DFT results

compound & symmetry & functional & shear modulus [GPa] & Young's modulus [GPa] & Poisson ratio & density [g/cm³] & hydrostatic bulk modulus [GPa] & universal anisotropy index \\
\hline
RbLuP2O7 & P21/c & DFT-r2SCAN & 28.0 & 67.8 & 0.21 & 4.17 & 37.3 & 1.4 \\
Zr2IrPd & P21/m & DFT-r2SCAN & 39.9 & 111 & 0.39 & 10.7 & 161 & 2.0 \\
CuAs$_{2}$O$_{6}$ & C2/m, No. 12 & DFT-r2SCAN & 56.7 & 152 & 0.34 & 5.75 & 136 & 6.5 \\
Zn$_{2}$IrMgLa & Imm2, No. 44 & DFT-r2SCAN & 31.5 & 82.9 & 0.32 & 8.01 & 74.9 & 0.20 \\